Relaxed structures from a DFT study of EtSH adsorbed on GaN(0001), with three F for every four top Ga atoms

They can include metastable forms and reference structures, such as a clean host or a free molecule. Learned potentials proposed many of the starting structures, and made any amorphous part.

A slab (C2F9Ga48H15N48S), relaxed in r2SCAN+rVV10 with the first 57 atoms held:
123
Lattice="11.0056 0 0 -5.5028 9.5311 0 0 0 32" pbc="T T F"
H 1.827 0.012 5
H -0.903 1.589 5
H 1.827 3.165 5
H 7.33 3.189 5
H 4.599 4.766 5
H 7.33 6.342 5
H 1.827 6.366 5
H -0.903 7.943 5
H 1.827 9.519 5
N 7.339 0.003 6.02
N 4.586 1.589 5.953
N 10.085 1.589 6.02
N 1.836 3.18 6.02
N 7.339 3.174 6.02
N -0.917 4.766 5.953
N 4.582 4.766 6.02
N -3.667 6.357 6.02
N 1.836 6.351 6.02
N -0.921 7.943 6.02
N 4.586 7.943 5.953
N -3.667 9.528 6.02
Ga 3.708 0.068 6.603
Ga 0.917 1.589 6.64
Ga 6.341 1.589 6.603
Ga 3.708 3.109 6.603
Ga -1.795 3.245 6.603
Ga 0.839 4.766 6.603
Ga 6.42 4.766 6.64
Ga -1.795 6.286 6.603
Ga 3.708 6.422 6.603
Ga 0.917 7.943 6.64
Ga 6.341 7.943 6.603
Ga 3.708 9.463 6.603
N 3.668 0 8.559
N 9.171 0 8.559
N 0.917 1.589 8.559
N 6.42 1.589 8.559
N -1.834 3.177 8.559
N 3.668 3.177 8.559
N 0.917 4.766 8.559
N 6.42 4.766 8.559
N -1.834 6.354 8.559
N 3.668 6.354 8.559
N -4.586 7.943 8.559
N 0.917 7.943 8.559
Ga 1.834 0 9.197
Ga 7.337 0 9.197
Ga -0.917 1.589 9.197
Ga 4.586 1.589 9.197
Ga 1.834 3.177 9.197
Ga 7.337 3.177 9.197
Ga -0.917 4.766 9.197
Ga 4.586 4.766 9.197
Ga -3.668 6.354 9.197
Ga 1.834 6.354 9.197
Ga -0.917 7.943 9.197
Ga 4.586 7.943 9.197
N 1.842 0.015 11.149
N 4.595 1.571 11.102
N 10.064 1.601 11.146
N 1.82 3.185 11.119
N 7.323 3.2 11.139
N 4.58 4.782 11.123
N -0.913 7.933 11.143
N 1.853 9.502 11.122
N -0.914 4.754 11.164
N 1.829 6.338 11.159
N -3.669 6.364 11.16
N 4.606 7.942 11.162
Ga 6.434 1.566 11.708
Ga 3.669 3.167 11.69
Ga 3.69 0 11.778
Ga 0.899 1.61 11.765
Ga 9.144 3.188 11.822
Ga 0.916 4.75 11.845
Ga 6.393 4.788 11.797
Ga -1.827 6.343 11.808
Ga 3.664 6.361 11.815
Ga 0.921 7.932 11.805
Ga -4.566 7.965 11.83
Ga 3.678 9.526 11.807
N 6.448 1.528 13.607
N 3.691 3.126 13.57
N 3.735 0.023 13.741
N 0.871 1.645 13.683
N -1.819 6.335 13.75
N 0.927 7.926 13.737
N 9.066 3.194 13.812
N 0.92 4.706 13.832
N 6.346 4.81 13.761
N 3.676 6.361 13.768
N -4.513 8.024 13.821
N 3.688 9.525 13.755
Ga 1.907 0.161 14.301
Ga 4.655 1.649 14.278
Ga 7.168 3.155 14.278
Ga 10.059 1.602 14.368
Ga 1.96 3.127 14.398
Ga -0.932 4.747 14.446
Ga 4.479 4.695 14.359
Ga 1.844 6.337 14.436
Ga -3.657 6.374 14.394
Ga -0.893 7.932 14.373
Ga 4.617 7.95 14.41
Ga 1.848 9.507 14.357
F 2.536 1.57 15.638
F 5.581 2.912 15.591
F 3.119 4.365 15.7
F 7.234 0.397 16.066
F -0.676 1.879 16.103
F 7.391 6.056 16.134
F -1.19 7.984 16.127
F 1.505 6.593 16.152
F 4.681 7.891 16.164
S -1.166 4.787 16.793
H 1.233 4.464 16.881
H -1.02 6.138 16.859
C 0.416 4.273 17.57
H 0.286 3.204 17.729
H 0.753 6.114 18.64
C 0.616 5.054 18.853
H 1.521 4.689 19.341
H -0.22 4.925 19.541

A slab (F9Ga48H9N48), relaxed in r2SCAN+rVV10 with the first 57 atoms held:
114
Lattice="11.0056 0 0 -5.5028 9.5311 0 0 0 28" pbc="T T F"
H 1.827 0.012 5
H -0.903 1.589 5
H 1.827 3.165 5
H 7.33 3.189 5
H 4.599 4.766 5
H 7.33 6.342 5
H 1.827 6.366 5
H -0.903 7.943 5
H 1.827 9.519 5
N 7.339 0.003 6.02
N 4.586 1.589 5.953
N 10.085 1.589 6.02
N 1.836 3.18 6.02
N 7.339 3.174 6.02
N -0.917 4.766 5.953
N 4.582 4.766 6.02
N -3.667 6.357 6.02
N 1.836 6.351 6.02
N -0.921 7.943 6.02
N 4.586 7.943 5.953
N -3.667 9.528 6.02
Ga 3.708 0.068 6.603
Ga 0.917 1.589 6.64
Ga 6.341 1.589 6.603
Ga 3.708 3.109 6.603
Ga -1.795 3.245 6.603
Ga 0.839 4.766 6.603
Ga 6.42 4.766 6.64
Ga -1.795 6.286 6.603
Ga 3.708 6.422 6.603
Ga 0.917 7.943 6.64
Ga 6.341 7.943 6.603
Ga 3.708 9.463 6.603
N 3.668 0 8.559
N 9.171 0 8.559
N 0.917 1.589 8.559
N 6.42 1.589 8.559
N -1.834 3.177 8.559
N 3.668 3.177 8.559
N 0.917 4.766 8.559
N 6.42 4.766 8.559
N -1.834 6.354 8.559
N 3.668 6.354 8.559
N -4.586 7.943 8.559
N 0.917 7.943 8.559
Ga 1.834 0 9.197
Ga 7.337 0 9.197
Ga -0.917 1.589 9.197
Ga 4.586 1.589 9.197
Ga 1.834 3.177 9.197
Ga 7.337 3.177 9.197
Ga -0.917 4.766 9.197
Ga 4.586 4.766 9.197
Ga -3.668 6.354 9.197
Ga 1.834 6.354 9.197
Ga -0.917 7.943 9.197
Ga 4.586 7.943 9.197
N 1.832 0 11.149
N 7.328 0.028 11.116
N -0.885 1.581 11.115
N 7.339 3.179 11.15
N -0.887 4.774 11.117
N 7.328 6.322 11.115
N 1.832 6.359 11.15
N 4.564 7.921 11.117
N -0.937 7.964 11.115
N 4.587 1.587 11.187
N 1.832 3.175 11.185
N 4.589 4.767 11.185
Ga 9.171 0 11.712
Ga -1.803 3.178 11.718
Ga -1.834 6.354 11.711
Ga 6.404 7.916 11.717
Ga 0.902 7.97 11.723
Ga 0.922 1.574 11.845
Ga 6.43 1.6 11.84
Ga 0.922 4.78 11.84
Ga 6.43 4.754 11.845
Ga 3.654 6.357 11.839
Ga -1.849 9.529 11.839
Ga 3.669 3.177 11.852
N 9.171 0.001 13.611
N -1.709 3.178 13.609
N -1.835 6.355 13.61
N 6.359 7.835 13.608
N 0.854 8.051 13.613
N 0.917 1.53 13.837
N 6.472 1.618 13.833
N 3.669 3.177 13.827
N 6.471 4.737 13.837
N 0.917 4.825 13.833
N 3.619 6.384 13.833
N -1.885 9.502 13.831
Ga 10.038 1.544 14.327
Ga -0.967 4.811 14.326
Ga -3.605 6.376 14.326
Ga -0.932 7.877 14.328
Ga 4.573 8.009 14.325
Ga 1.899 9.511 14.328
Ga 4.597 1.571 14.43
Ga 1.814 3.178 14.433
Ga 7.55 3.178 14.411
Ga 4.595 4.784 14.433
Ga 1.73 6.538 14.411
Ga -3.773 9.348 14.409
F 8.616 1.743 15.656
F -2.386 4.609 15.657
F -0.051 6.742 15.655
F -3.064 7.709 15.655
F 2.437 8.177 15.657
F 5.454 9.135 15.657
F 4.748 1.304 16.169
F 1.514 3.181 16.173
F 4.742 5.041 16.174
